DFT results

We ran DFT (r2SCAN) on rhombohedral V$_3$Mn$_3$Si$_2$ (R32, No. 155) and found that its interband imaginary permittivity ε″ at 3 eV is 22 and its interband imaginary permittivity ε″ at 5 eV is 9.9. When monoclinic TlPuBr$_5$ (C2/c, No. 15) is calculated with r2SCAN+rVV10, the volume magnetization μ$_{0M}$ is 0.20 T. When hexagonal Zr$_3$NiIr$_2$Zn$_3$ (P-62m, No. 189) is calculated with DFT (r2SCAN), the ratio of absorption cross-section to particle volume for a small sphere suspended in water at wavelengths of 400 to 700 nm is 13 μm²/μm³ and the ratio of absorption cross-section to particle volume for a small sphere suspended in water at wavelengths of 700 to 1350 nm is 5.5 μm²/μm³. We ran DFT (r2SCAN) on trigonal CaY$_2$Ag$_3$ (P-3m1, No. 164) and found that its interband imaginary permittivity ε″ at 3 eV is 4.9 and its interband imaginary permittivity ε″ at 5 eV is 4.7.